According to PBEsol+D3(BJ), chalcopyrite AgAlS2 (110) in I-42d, tetragonal (9.9 Å thick film) has an electron affinity of 4.06 eV.
At the DFT-LDA level, trigonal Cu2Al3 (10-10) in P-3m1, trigonal (10.8 Å thick film) (remark: doubtful: it includes the strain energy of another functional's geometry) shows a surface energy of 1.73 J/m2.
At the SevenNet-l3i5 (machine-learned potential) level, the (0001) face of akimotoite (MgSiO3) in R-3, rhombohedral (4.6 Å thick film) shows a surface energy of 1.00 J/m2.
According to DFT (r2SCAN), antifluorite Mg2Sn (111) in Fm-3m, cubic (7.9 Å thick film) has an ionization energy of 3.58 eV.
According to DFT (r2SCAN), the C_{i} (q = 0) defect in delta-TiH2 (supercell size: 48 atoms, chemical potential limit: Ti-rich) has a formation energy of 1.91 eV.
At the DFT (PBE) level, the (010) surface of CsRbAu2Se2 in Amm2 (3.6 Å film) shows a surface energy of 0.17 J/m2.
At the DFT-LDA level, a sheet of TiVS4 in P2/m (2 layers) (remark: doubtful) shows a work function of 5.89 eV.
At the DFT (PBEsol) level, rhombohedral TiGaO3 in R3c, rhombohedral shows a density of 5.393 g/cm³, a mean distance to the nearest neighbour of 1.944 Å, a lattice constant a of 5.094 Å, a lattice constant c of 13.61 Å, a mean distance from Ga to its 6 nearest neighbours of 2.041 Å and a mean distance from Ti to its 6 nearest neighbours of 2.033 Å.
According to DFT (r2SCAN), a two-dimensional crystal of monoclinic ordered Hf0.4Zr0.6S2 in C2/m, monoclinic (2L) has an electron affinity of 5.26 eV.
According to revPBE+D3(BJ), rhombohedral NaBiS2 in R-3m, rhombohedral (remark: doubtful: it includes the strain energy of another functional's geometry) has a formation energy of -0.95 eV/atom.
At the rSCAN level, a neutral Li interstitial in wadsleyite (Mg2SiO4) in Imma (28-atom cell, from the pure elements) (remark: doubtful: it includes the strain energy of another functional's geometry) shows a formation energy of 3.14 eV.
At the DFT (PBEsol) level, tetragonal ordered InTe0.5Se0.5 in P4/mmm, tetragonal shows a transverse speed of sound in a polycrystal of 1.884 km/s and an elastic Debye temperature of 208.9 K.